DFT results

[HSE06] beta-Ga2Se3, Ni_Ga (site 2 of 2), 25% Ni: calculated largest spacing between adjacent energy levels near the Fermi level = 0.992 eV, calculated highest occupied to lowest unoccupied eigenvalue gap = 0.000 eV; vs experiment: undoped Ga2Se3 (β, Cc): band gap 1.98 eV (300 K, indirect, optical absorption)
[PBEsol] Ca2NCl in P63/mmc, neutral Va_Cl, 32-atom cell: calculated largest spacing between adjacent energy levels near the Fermi level = 0.730 eV, calculated highest occupied to lowest unoccupied eigenvalue gap = 0.309 eV
[HSE06] silver zinc aluminum oxide (AgZn2AlO4) in I-42m, Pb_Al, 1 in 4 (remark: doubtful: the moment doesn't fit the electron count, so bands are partly filled on this k-mesh): calculated largest spacing between adjacent energy levels near the Fermi level = 0.604 eV, calculated highest occupied to lowest unoccupied eigenvalue gap = 0.000 eV, M_tot per cell = 0.750 Bohr magnetons, maximum local spin moment = 0.113 Bohr magnetons
[optB86b-vdW] Si4Ge3Sn in Pmm2, neutral Ge_Sn, 32-atom cell: calculated largest spacing between adjacent energy levels near the Fermi level = 0.444 eV, calculated highest occupied to lowest unoccupied eigenvalue gap = 0.444 eV
[HSE06] Cs2LiCrI6 in P-3m1, Te substituting for I, 1 in 18 (remark: doubtful): calculated largest spacing between adjacent energy levels near the Fermi level = 1.490 eV
[HISS] Si2CN4 in Aea2, Ni_C, 12.5% Ni: calculated largest spacing between adjacent energy levels near the Fermi level = 3.242 eV, calculated highest occupied to lowest unoccupied eigenvalue gap = 3.199 eV
[PBEsol] MgZn3S2Se2 in P3m1, Te substituting for S (site 2 of 4), 1 in 12: calculated largest spacing between adjacent energy levels near the Fermi level = 1.339 eV, calculated highest occupied to lowest unoccupied eigenvalue gap = 1.339 eV
[HSE06] radium hafnium oxide (RaHfO3) in Pm-3m, neutral O_i, 35-atom cell (remark: doubtful): calculated largest spacing between adjacent energy levels near the Fermi level = 3.007 eV